NpAu2Si2 (space group I4/mmm), (100) surface, 4.2 Å film by DFT-PBEsol => electron work function 4.34 eV
(1 0 1) NiGe4 surface (space group P4/nbm), d_slab = 3.8 Å by DFT-HSE06 (remark: doubtful) => average DOS within approximately ±0.2 eV of the Fermi level 0.484 states/eV per atom
(1 0 0) Pb2SnS3 surface (space group Immm), d_slab = 6.2 Å by DFT-r2SCAN => mean NN distance 2.755 Å, z_max − z_min of the slab's atomic positions 4.097 Å, minimum interatomic distance 2.564 Å
FeCo2PdNi4 (space group P-4m2), neutral Pd vacancy, 32-atom supercell, referenced to the pure elements by PET-OMat-S (machine-learned potential) => ΔEf 1.84 eV